DFT results

compound	symmetry	system	functional	result
MgCu2SiS4	I-42m	-	GGA-PBEsol	electron effective mass m* 0.23 m_0
gamma-trititanium pentaoxide	-	Bi-for-Ti substitution (Bi$_{\mathrm{Ti}}$) (site 1 of 2), 1 of 12 replaced	GGA-PBEsol	near-Fermi-level density of states (DOS, window half-width ≈ 0.4 eV) 0.529 states/eV per atom